Simulation summary

formula, space group, case, theory, remark, result
ordered Hf0.5Zr0.5O2, Pc, "hafnium–oxygen divacancy, chemically ordered alloy", HSE06, the host may rearrange around v_Hf–v_O(+2); a lower state of v_Hf–v_O(+2) may be missing, net spin moment (charge +2) 0 μB
monoclinic hafnium(IV) oxide, -, pair made of lutetium replacing hafnium and scandium replacing hafnium, HSE06, the host may rearrange around Lu_Hf–Sc_Hf(+1), net spin moment (charge +1) 1 μB